Computed values

Q: What does r2SCAN give for Sr2Zn5Al3 (P-4m2)?
A: The hyperbolic bandwidth is 0.00 eV and the mean imaginary part of the interband dielectric function from 800 to 2500 nm is 30.

Task: estimate the r2SCAN result for BaNi6P2 (P4/mmm).
Answer: hyperbolic bandwidth 0.00 eV and mean imaginary part of the interband dielectric function from 800 to 2500 nm 40

Task: estimate the r2SCAN result for Ta2Nb8Rh (C2/m).
Answer: hyperbolic bandwidth 0.00 eV and mean imaginary part of the interband dielectric function from 800 to 2500 nm 59

Q: What does r2SCAN give for BaPtGa6 (P4/mmm)?
A: The hyperbolic bandwidth is 0.00 eV and the mean imaginary part of the interband dielectric function from 800 to 2500 nm is 40.

Task: estimate the r2SCAN result for Th2Co2Au (Cmmm).
Answer: hyperbolic bandwidth 0.00 eV and mean imaginary part of the interband dielectric function from 800 to 2500 nm 42

Task: estimate the r2SCAN result for CaAg6Al4 (P-6m2).
Answer: hyperbolic bandwidth 0.00 eV and mean imaginary part of the interband dielectric function from 800 to 2500 nm 47

Q: What does r2SCAN give for MgIr3In2 (P4/mmm)?
A: The hyperbolic bandwidth is 0.00 eV and the mean imaginary part of the interband dielectric function from 800 to 2500 nm is 21.

Q: What does r2SCAN give for Sn2PSe (R-3m)?
A: The hyperbolic bandwidth is 0.00 eV and the mean imaginary part of the interband dielectric function from 800 to 2500 nm is 4.0.

Task: estimate the r2SCAN result for Sr2Pd4Sn3Sb (P-4m2).
Answer: hyperbolic bandwidth 0.00 eV and mean imaginary part of the interband dielectric function from 800 to 2500 nm 36

Q: What does r2SCAN give for Zr2RhAl3 (R-3m)?
A: The hyperbolic bandwidth is 0.00 eV and the mean imaginary part of the interband dielectric function from 800 to 2500 nm is 41.

Q: What does r2SCAN give for PdAu2Ga6 (Immm)?
A: The hyperbolic bandwidth is 0.00 eV and the mean imaginary part of the interband dielectric function from 800 to 2500 nm is 29.

Q: What does r2SCAN give for Y4ScS4 (I4/m)?
A: The hyperbolic bandwidth is 0.00 eV and the mean imaginary part of the interband dielectric function from 800 to 2500 nm is 31.

Task: estimate the r2SCAN result for La2Pt5Zn5 (Pmmm).
Answer: hyperbolic bandwidth 0.00 eV and mean imaginary part of the interband dielectric function from 800 to 2500 nm 39

Task: estimate the r2SCAN result for Ti3Ir2Ga3 (P-62m).
Answer: hyperbolic bandwidth 0.00 eV and mean imaginary part of the interband dielectric function from 800 to 2500 nm 54

Task: estimate the r2SCAN result for HfIrAl2 (Cmcm).
Answer: hyperbolic bandwidth 0.00 eV and mean imaginary part of the interband dielectric function from 800 to 2500 nm 30

Task: estimate the r2SCAN result for Y3Ir3Zn (Cmcm).
Answer: hyperbolic bandwidth 0.00 eV and mean imaginary part of the interband dielectric function from 800 to 2500 nm 33